With HSE06 on r2SCAN geometries, we obtain for Be_Si at the C-core Lomer edge dislocation in silicon carbide in F-43m, No. 216 (Burgers vector 1/2⟨110⟩, line along ⟨110⟩, glide plane (001), core structure: 5/7 ring, one defect per 12.3 Å of line) (remark: the same calculation in r2SCAN missed its lab check in Si; the crystal between the cell's cores is strongly sheared) a binding energy to the dislocation (positive if they attract, Fermi level at mid-gap, charge 0 at the core and -1 in the bulk) of 1.12 eV, a binding energy to the dislocation (positive if they attract, charge 0) of 1.98 eV and a binding energy to the dislocation (positive if they attract, charge -2) of 0.93 eV.

Calculations on silicon on the aluminum site at the undissociated basal-plane screw dislocation in aluminum nitride in P63mc, No. 186 (Burgers vector 1/3⟨11-20⟩, line along ⟨11-20⟩, core structure: shuffle set, in the middle of a six-membered ring, one defect per 12.4 Å of line) with dielectric-dependent r2SCAN hybrid on r2SCAN geometries (remark: the same calculation in r2SCAN missed its lab check in Si) yield a binding energy to the dislocation (positive if they attract, charge +1) of 0.14 eV.

Calculations on Cd on Ga's site at the threading mixed (a+c) dislocation in GaN in P63mc (Burgers vector 1/3⟨11-23⟩, line along [0001], glide plane (1-100), lowest core structure found, one defect per 10.4 Å of line) with DFT-r2SCAN (remark: this method missed its lab check in Si; may not be converged with the cell's size) yield a binding energy to the dislocation (positive if they attract, charge -1) of 1.83 eV and a binding energy to the dislocation (positive if they attract, charge 0) of 2.55 eV.

With r2SCAN on PBEsol geometries, we obtain for Sb_Ta at the 1/2⟨111⟩ screw dislocation in tantalum in Im-3m, No. 229 (b = 1/2⟨111⟩, line direction ⟨111⟩, defect spacing of 8.5 Å along the line) (remark: this method missed its lab check) a binding energy to the dislocation (positive if they attract) of 0.22 eV.

Calculations on palladium interstitial at the 90° Shockley partial in germanium in Fd-3m, No. 227 (Burgers vector 1/6⟨112⟩, line along ⟨110⟩, glide plane (111), core structure: glide set, with the double-period reconstruction, one defect per 16.1 Å of line) with dielectric-dependent r2SCAN hybrid on r2SCAN geometries (remark: the same calculation in r2SCAN missed its lab check in Si; an electronic state is unsure) yield a binding energy to the dislocation (positive if they attract, charge 0) of 0.86 eV.

Calculations on Co dopant on the Si lattice site at the Shockley partial with 30° between its line and Burgers vector in silicon in Fd-3m, No. 227 (Burgers vector 1/6⟨112⟩, line along ⟨110⟩, glide plane (111), core structure: glide set, with its core atoms paired along the line, one defect per 15.4 Å of line) with DFT-r2SCAN (remark: this method missed its lab check; for the charge and state that HSE06 prefers) yield a binding energy to the dislocation (positive if they attract, charge -1) of 0.68 eV and a binding energy to the dislocation (positive if they attract, charge 0) of 0.57 eV.